Within hybrid DFT (HSE06), a neutral Pd interstitial in Pd3S4 (space group Fd-3m) (56-atom cell, S-rich) (remark: doubtful: it includes the strain energy of another functional's geometry) is found to have a defect formation energy of 1.2 eV.

A neutral tin vacancy (V_{Sn}) in MnPt9Sn2 (space group P4/mmm) (24-atom supercell, elemental reference states) was studied in PET-OMat-S (machine-learned potential), where its defect formation energy equals 2.4 eV.

A neutral Ga-on-Al antisite (site 5 of 5) in GaAl5P2As4 (space group P3m1) (48-atom cell, from the pure elements) was studied in DFT (r2SCAN), where its defect formation energy equals 0.4 eV.

A neutral Au vacancy (site 3 of 3) in La2Au4GaSi3 (space group P-4m2) (30-atom cell, from the pure elements) was studied in optB86b-vdW (remark: doubtful: it includes the strain energy of another functional's geometry), where its defect formation energy equals 1.6 eV.

A neutral yttrium-on-calcium antisite (Y_{Ca}) in CaY2Al9 (space group R-3m) (48-atom supercell, elemental reference states) was studied in vdW-DF2, where its defect formation energy equals -0.1 eV.

A neutral Mg-on-Mo antisite in MgMoRh2 (space group P4/mmm) (32-atom cell, from the pure elements) was studied in hybrid DFT (HSE06) (remark: doubtful: it includes the strain energy of another functional's geometry), where its defect formation energy equals -0.3 eV.

Within DFT (PBEsol), a neutral Sn vacancy (site 3 of 3) in Sn3Ge4 (space group P-1) (28-atom cell, Ge-rich) is found to have a defect formation energy of 1.9 eV.

A neutral thallium vacancy (V_{Tl}) (10-fold site) in Tl3CoCl5 (space group I4/mcm) (36-atom supercell, elemental reference states) was studied in r²SCAN+rVV10 (remark: doubtful: it includes the strain energy of another functional's geometry), where its defect formation energy equals 2.5 eV.

Within optB88-vdW, the neutral calcium self-interstitial (Ca_{i}) in Ca3Mg8La (space group R3m) (48-atom supercell, elemental reference states) (remark: doubtful: it includes the strain energy of another functional's geometry) is found to have a defect formation energy of 2.4 eV.

A neutral chromium-on-niobium antisite (Cr_{Nb}) in CrNbCN (space group R3m) (28-atom supercell, elemental reference states) was studied in OFR2 (remark: doubtful: it includes the strain energy of another functional's geometry), where its defect formation energy equals 1.8 eV.

Within DFT (r2SCAN), a neutral Nb vacancy (site 1 of 2) in Ta4Nb2TiC7 (space group Cm) (42-atom cell, from the pure elements) (remark: doubtful) is found to have a defect formation energy of 3.8 eV.

The neutral fluorine self-interstitial (F_{i}) in PdF5 (space group C2/c) (palladium-rich, 36 atoms/cell) was studied in rVV10, where its defect formation energy equals 1.9 eV.

Within r²SCAN+SOC, a neutral tin vacancy (V_{Sn}) in SnGe11 (space group R3) (tin-rich, 48 atoms/cell) (remark: doubtful: it includes the strain energy of another functional's geometry) is found to have a defect formation energy of 2.7 eV.

A neutral Mg-on-Au antisite in MgSc2Au (space group P4/mmm) (32-atom cell, from the pure elements) was studied in TM (remark: doubtful: it includes the strain energy of another functional's geometry), where its defect formation energy equals 1.5 eV.

Within DFT (r2SCAN), a neutral silver vacancy (V_{Ag}) in CoNi2AgAl4 (space group P4/mmm) (32-atom supercell, elemental reference states) is found to have a defect formation energy of 0.0 eV.

Within hybrid DFT (HSE06), a neutral lead vacancy (V_{Pb}) (next to 3 S and 3 Se) in MgPb2S2Se (space group P3m1) (24-atom supercell, elemental reference states) is found to have a defect formation energy of 2.6 eV.

A neutral H interstitial in Pb8S5Se3 (space group Pmm2) (32-atom cell, from the pure elements) was studied in DFT (PBEsol), where its defect formation energy equals 1.0 eV.

Within hybrid DFT (HSE06), a neutral selenium vacancy (V_{Se}) (site 2 of 6) in NbWSe3Te (space group P3m1) (48-atom supercell, elemental reference states) (remark: doubtful: it includes the strain energy of another functional's geometry) is found to have a defect formation energy of 3.7 eV.

A neutral Al vacancy (site 1 of 5) in Ga2Al5P4As3 (space group R3m) (42-atom cell, from the pure elements) was studied in GAM (remark: doubtful: it includes the strain energy of another functional's geometry), where its defect formation energy equals 3.9 eV.

A neutral B interstitial in Ca2IrCuN (space group P4/mmm) (30-atom cell, from the pure elements) was studied in PET-OMat-S (machine-learned potential), where its defect formation energy equals 1.0 eV.

A neutral aluminum-on-cobalt antisite (Al_{Co}) in Co2PtCu12Al (space group C2/m) (32-atom supercell, elemental reference states) was studied in DFT (PBEsol), where its defect formation energy equals -1.5 eV.

A neutral Mg-on-Sc antisite (site 1 of 2) in Mg3Sc2SiO8 (space group Cm) (28-atom cell, from the pure elements) was studied in DFT (PBEsol), where its defect formation energy equals 4.9 eV.

A neutral zinc-on-gold antisite (Zn_{Au}) (4-fold site) in Ba2Au3Zn4Sn (space group C222) (30-atom supercell, elemental reference states) was studied in optPBE-vdW (remark: doubtful: it includes the strain energy of another functional's geometry), where its defect formation energy equals 0.5 eV.

Within DFT (PBEsol), a neutral sulfur vacancy (V_{S}) (site 3 of 3) in Zn7S5Se2 (space group Imm2) (28-atom supercell, elemental reference states) is found to have a defect formation energy of 3.7 eV.